G0W0 from r2SCAN predicts that RbSnS3 in P-1 (start: r²SCAN, carriers: electrons) has a smallest principal electron effective mass (G₀W₀) of 0.37 m0, a G₀W₀ conduction-band effective mass in the heavy-mass direction of 1.85 m0, an assured electron density-of-states effective mass (G0W0) of 0.88 m0, an electron complexity factor (G0W0) of 1.3 and an assured Fermi surface complexity factor for electrons from G0W0 of 1.3.